Compound	Space group	Method	Remark	top zone-centre optical mode [cm^-1]
intermetallic PdNi	No. 221	HSE06 hybrid DFT	without LO-TO splitting	231